crystal	case	method	remark	result
SiO2 on Si(001) (model 2)	Si atom (bonded to 1 H at 1.47 Å, 1 O at 1.66 Å and 2 Si at 2.37 to 2.38 Å; bonded to the added H; 2.6 Å into the Si from the interface) at a regular Si-Si bond with added H and OH (charge 0; 0.6 Å into the Si from the interface) in a stack	PBEsol ΔSCF on HSE06 geometries	atoms' shifts narrowly missed their lab check; one small model of the interface; the frozen core made Si's shifts 12% too large in test molecules	E_B(Si 2p, with defect) − E_B(Si 2p, same atom without defect) -0.03 eV; initial-state component of the Si 2p CLS vs. the same atom in the defect-free cell -0.32 eV; final-state (screening) contribution to the Si 2p binding energy shift relative to the same atom in the defect-free structure 0.29 eV
Si	tin–vacancy pair (Sn_{Si}–Vac_{Si}), charge -2, atom: Si with 3 Si at 2.35 to 2.39 Å and 1 Sn at 2.81 Å, 2.3 Å from the defect	r2SCAN ΔSCF	such values missed their lab check; one k-point can split like atoms by about 0.3 eV; the frozen core may make Si's shifts 10 to 20% too large	Si 2p binding energy shift with respect to the pristine bulk -1.09 eV; initial-state term of ΔE_B(Si 2p) (defective minus perfect crystal) -0.86 eV; final-state relaxation contribution to the Si 2p BE shift from the perfect-lattice value -0.23 eV
SiO2 on the polar planes of SiC (4H polytype)	Si atom (bonded to 4 C at 1.84 to 1.87 Å; bonded to the added C; 3.5 Å into the 4H-SiC from the interface at the C face (000-1) of 4H-SiC) at interstitial C (charge +2; 5.3 Å into the 4H-SiC from the interface at the C face (000-1) of 4H-SiC) in a stack	PBEsol ΔSCF on HSE06 geometries	atoms' shifts narrowly missed their lab check; one small model of the interface; the frozen core made Si's shifts 12% too large in test molecules	E_B(Si 2p) − ⟨E_B⟩(Si 2p inside defect-free 4H-SiC) 1.03 eV; initial-state component of the Si 2p binding-energy shift, referenced to the average peak position inside pristine 4H-SiC 1.09 eV; Si 2p final-state shift with respect to the mean line in the interior of pristine 4H-SiC -0.06 eV